Simulation summary

Compound  Symmetry  Functional  Density of states within about 0.2 eV of the Fermi level [states/eV per atom]
CGaNbW  No. 6  DFT-r2SCAN  0.439